{"formula": "In1 Zn1", "sg": "Pm3̄m, cubic", "xc": "DFT-r2SCAN", "mean Zn Bader volume [Å^3]": 18.4, "mean In Bader volume [Å^3]": 23.0}